Computed values

| Formula | Space group | System | Method | Remark | Result |
|---|---|---|---|---|---|
| a-Ga-Zn-O (cation ratio Ga:Zn = 5:1) | - | O atom (neighbours Ga at 1.81 Å (which has 4 O), Ga at 1.89 Å (5 O), Ga at 2.02 Å (5 O)), no defects, quench #1, broadening = 1 eV, energy calibrated to expt. ZnO peak | r2SCAN with a full core hole | not checked against measurements; a learned potential made the glass | peak cross-section of the O K-edge absorption (1st of 2 peaks) 1.28 Mb; peak cross-section of the O K-edge absorption (2nd of 2 peaks) 0.51 Mb |
| InP | F-43m, cubic | periodically ordered alloy containing 1 Si_P per 8 P lattice sites, charge-neutral In8P7Si cell with F-43m symmetry, under [111] uniaxial tensile stress, remaining stresses zero | r²SCAN | - | transverse strain (perpendicular to the load and to [1-10], at 15% tensile strain) -2.6 %; transverse strain (perpendicular to the load and to [1-10], at 17.5% tensile strain) -2.6 %; transverse strain (perpendicular to the load and to [1-10], at 18.8% tensile strain) -2.6 %; transverse strain (perpendicular to the load and to [1-10], at 20% tensile strain) -2.4 % |
| reaction Cu(hfac)(cod)* → Cu(cod)* + hfac* on Al-terminated θ-CuAl2(001) precovered with 13.7 H per nm² | - | 1.83 nm² cell, cod: 1,5-cyclooctadiene, hfac: hexafluoroacetylacetonate | harmonic transition-state theory on RPBE//rev-vdW-DF2 | the surface itself rearranges; the layer rearranges into a higher form than its reference, and a lower one may exist; an adsorbed state may be short-lived; it may split as it lands; the barrier may be too high, as the path starts above the reactants' lowest state; the saddle has no imaginary mode on a rigid slab; may include a further rebuilding of the surface; may be too fast, as any rise to the separated fragments isn't counted | log10 of the forward rate constant in s⁻¹ (200 °C) 4.4; log10 of the forward rate constant in s⁻¹ (300 °C) 5.8; log10 of the forward rate constant in s⁻¹ (400 °C) 6.7 |
| α-Al2O3 | R-3c, rhombohedral | La-Y pair (La_{Al}–Y_{Al}), charge +1, spin 1/2, about C1 symmetry, nucleus: Al with 6 O at 1.84 to 1.97 Å, 1.87 Å from the atom with the most spin | HSE | the isotropic part lacks core polarization | principal ²⁷Al hyperfine value (smallest in size) -9.18 MHz; principal ²⁷Al hyperfine value (middle in size) -10.9 MHz; principal ²⁷Al hyperfine value (largest in size) -11.7 MHz |
| otherwise H-terminated Si(110) | - | band of the antisymmetric Sn-Cl stretch of Cl bonded to Sn (2 modes per cell) at the reacting site after the step SnCl4(g) → SnCl3* + Cl* (at two bonded surface atoms (bare Si and bare Si)), 1.3 nm² surface cell | rev-vdW-DF2 | not checked against measurements; the product may have lower forms | infrared intensity (per cell, field normal to the surface) 4.8 km/mol |
| Ta | Im-3m, cubic | substitutional K | PBEsol on r2SCAN geometries | not checked against measurements; may not be converged with the cell's size | solution energy (against bulk K) 6.18 eV |
| GaAs | F-43m, cubic | interstitial Li at the full screw dislocation core, Burgers vector 1/2⟨110⟩, line along ⟨110⟩, core structure: glide set, reconstructed with a double period, one defect per 16.0 Å of line | HSE06 on r2SCAN geometries | the same calculation in r2SCAN missed its lab check in Si | binding energy to the dislocation (positive if they attract, Fermi level 0.17 eV above the valence band) 0.50 eV; binding energy to the dislocation (positive if they attract, Fermi level 1.16 eV above the valence band) 1.42 eV |
| wurtzite AlN | - | Ge-vacancy pair (Ge_{Al}–V_{N}), charge -1, spin 1/2, about Cs symmetry, nucleus: Ge with 3 N at 1.98 to 2.01 Å, part of the defect, 2.86 Å from the atom with the most spin | PBEsol on HSE06 geometries | this charge is never the stable one; the isotropic part lacks core polarization | isotropic ⁷³Ge hyperfine coupling a 27.3 MHz; axial ⁷³Ge hyperfine coupling b (A∥ = a + 2b) -3.03 MHz |
| single-layer WSe2 nanosheet | - | one impact of a neutral 25 eV Ar atom, 0° incidence, targeted 0.1 Å from the highest atom, which is Se, passing 0.10 Å from Se level with the top and 1.81 Å from W 1.7 Å under the top, 0 K slab, when the force on the projectile peaks | r2SCAN+rVV10 on r2SCAN geometries | not checked against measurements; one trajectory, not a mean | potential energy (relative to the slab at rest and the projectile far away) 17.16 eV |
| gaseous FSO3H | - | name: fluorosulfonic acid | binary-encounter-Bethe (BEB) theory on G0W0 levels//ωB97X-D3(BJ) | not checked against measurements | electron energy at the peak of the ionization cross section 104 eV |
| As DB (neighbors: 2 Ga, 1 Al) near the Al2O3/GaAs(001) interface (As-terminated GaAs) | - | 1.0 Å into the GaAs from interface 2, the lower As-terminated (001) face of GaAs against Al2O3, total charge -1, reaction: As-H + H in a bond of the channel → bare As + H2 | HSE06 + transition-state theory with a kT/h prefactor | one path at one site in one model; a route with other bond changes is lower; the bonds that change differ from those named; not checked against measurements | log10 of the zero-point-corrected forward rate per second (at 125 °C) 0.6; log10 of the zero-point-corrected forward rate per second (at 400 °C) 5.9; log10 of the zero-point-corrected reverse rate per second (at 125 °C) 0.1; log10 of the zero-point-corrected reverse rate per second (at 400 °C) 5.6 |
| Ru | P6_3/mmc, hexagonal | B_i-N_i defect pair, supercell of 96 sites, pair distance 3.53 Å, 1 shared host neighbour, B with 6 and N with 6 neighbouring Ru | r²SCAN | - | change in the relaxation volume on pairing 0.2 Å³; largest displacement of a host atom 0.15 Å; Bader charge of B -0.03 e; shortest B-Ru distance 2.00 Å; Bader charge of N -1.09 e; shortest N-Ru distance 1.98 Å |